Task: estimate the r2SCAN result for the (001) surface of PdSnS [P213] (6.1 Å film).
Answer: surface energy σ 0.7 J/m2

Q: What does HSEsol give for a (11$\bar{2}$0) slab of NaGdSe$_2$ [R$\bar{3}$m] (6.2 Å thick) (remark: doubtful: it includes the strain energy of another functional's geometry)?
A: The surface energy σ is 0.9 J/m2.

Task: estimate the PBEsol result for the (0001) surface of CrIr3 [P63/mmc] (4.3 Å film).
Answer: surface energy σ 2.8 J/m2

Q: What does HSE06 give for a (001) slab of Sc$_3$GeS$_2$ [Immm] (11.2 Å thick) (remark: doubtful: it includes the strain energy of another functional's geometry)?
A: The surface energy σ is 1.1 J/m2.

Task: estimate the LDA result for a (11$\bar{2}$0) slab of LiTaO$_2$ [P6$_3$/mmc] (5.8 Å thick) (remark: doubtful: it includes the strain energy of another functional's geometry).
Answer: surface energy σ 2.8 J/m2

Q: What does HSEsol give for a (110) slab of RhNi$_3$Al$_4$ [P4/mmm] (8.2 Å thick) (remark: doubtful: it includes the strain energy of another functional's geometry)?
A: The surface energy σ is 2.0 J/m2.

Q: What does r2SCAN+SOC give for a (001) slab of ZrMoGe [Pnma] (8.3 Å thick) (remark: doubtful: it includes the strain energy of another functional's geometry)?
A: The surface energy σ is 2.3 J/m2.

Task: estimate the HSE06 result for the (0001) surface of VRh3 [P63/mmc] (10.7 Å film) (remark: doubtful: it includes the strain energy of another functional's geometry).
Answer: surface energy σ 2.6 J/m2